DFT results

r2SCAN+rVV10 gives CrMnS2Cl (Pnma) a largest atomic moment of 4.07 μB, a magnetisation of 0.00 T and a lead of parallel spins over the best other order of -29 meV per magnetic atom.
r2SCAN+U predicts that Mo2NiO6 (P42/mnm) has a density of 5.83 g/cm³.
DFT (r2SCAN) predicts that LiZrAs2 (P4/nmm) has a shear modulus of 57 GPa and a Young's modulus of 140 GPa.
DFT (PBE) gives lanthanum(III) fluoride (Pnma) a formation energy of -4.14 eV per atom. As measured, LaF3 (P-3c1) has a formation enthalpy of -1700 kJ/mol, or -4.405 eV/atom.
DFT (r2SCAN) gives Au2ScLu2 (P4/mbm) a density of 11.49 g/cm³, an energy above competing phases of 73 meV/atom and a cohesive energy of 4.65 eV/atom.
hybrid DFT (HSE06) gives CdLa2O2Se2 (P42/nmc) a calculated least direct gap of 3.03 eV. In the lab, it shows a band gap of 3.3 eV (tetragonal, approximate).
DFT (r2SCAN) predicts that lithiated spinel TiLiO2 has a largest atomic moment of 0.57 μB, a magnetisation of 0.03 T, a size of the spin polarisation at Fermi level of 14 % and a lead of parallel spins over the best other order of -8 meV per magnetic atom.
DFT (PBE) predicts that ScTmS3 (Pnma) has a density of 4.90 g/cm³ and an energy above competing phases of 29 meV/atom.
HSEsol gives CaGe2Cl4 (R-3m) a formation energy of -1.45 eV per atom.
DFT (r2SCAN) gives Ba2TaCu3P4 (P42/nnm) a magnetic moment of 0.00 μB per atom.
DFT (r2SCAN) gives Ti4Bi2NaKO12 (Amm2) a magnetic moment of 0.00 μB per atom.
DFT (r2SCAN) gives AlMgScC2 (P3m1) a density of 3.11 g/cm³ and a cohesive energy of 5.20 eV/atom.